With DFT-HSE06, we obtain for a neutral Sb-on-Al antisite in Ga3AlPSb3 in Pmm2 (32-atom cell, from the pure elements) (remark: doubtful: it includes the strain energy of another functional's geometry) a formation enthalpy of 1.93 eV. With DFT-r2SCAN, we obtain for a neutral Tl vacancy (4-fold site) in Tl2CuAsO4 in P21 (32-atom cell, from the pure elements) (remark: doubtful: it includes the strain energy of another functional's geometry) a formation enthalpy of 2.00 eV. With vdW-DF-cx, we obtain for the V_Mg^× defect (next to 1 Se and 3 Te) in rhombohedral ordered Mg0.4Zn0.6Se0.8Te0.2 in R3m, No. 160 (40-atom simulation cell, with respect to the elemental phases) (remark: doubtful: it includes the strain energy of another functional's geometry) a formation enthalpy of 2.63 eV. With MACE-MPA-0 (machine-learned potential), we obtain for the Bi_Pd^× defect (site 1 of 3) in tetragonal Pd8In2Bi in P4/mmm, No. 123 (33-atom simulation cell, with respect to the elemental phases) a formation enthalpy of 0.55 eV. Calculations on the V_Si^× defect (site 1 of 6) in rhombohedral SnSi3C in R3m, No. 160 (40-atom simulation cell, with respect to the elemental phases) with DFT-HSE06 (remark: doubtful: it includes the strain energy of another functional's geometry) yield a formation enthalpy of 2.07 eV. With r2SCAN+rVV10, we obtain for the V_Pb^× defect (site 2 of 5) in monoclinic Pb5Sn3SeTe7 in Cm, No. 8 (48-atom simulation cell, with respect to the elemental phases) (remark: doubtful: it includes the strain energy of another functional's geometry) a formation enthalpy of 1.71 eV. Calculations on the V_Se^× defect in monoclinic PbSnSSe in P2/m, No. 10 (32-atom simulation cell, with respect to the elemental phases) with DFT-r2SCAN yield a formation enthalpy of 1.65 eV. With PET-OMAD-S (machine-learned potential), we obtain for the Zn_Pt^× defect in tetragonal Pt2CuZn in I4/mmm, No. 139 (32-atom simulation cell, with respect to the elemental phases) a formation enthalpy of -0.20 eV.